{"formula": "gaseous P(OtBu)2", "case": "name: bis(tert-butoxo)phosphorus", "xc": "ωB97M-V//ωB97X-D3(BJ)", "remark": "not checked against measurements", "first adiabatic ionization energy [eV]": 5.72}
{"formula": "gaseous [ZnF2]2", "case": "name: zinc difluoride dimer", "xc": "r2SCAN-D4//ωB97X-D3(BJ)", "remark": "not checked against measurements; this method's vertical and adiabatic electronic energies are in an impossible order, so at least one is poor", "IP_ad (cation rearranges during geometry optimization) [eV]": 12.43}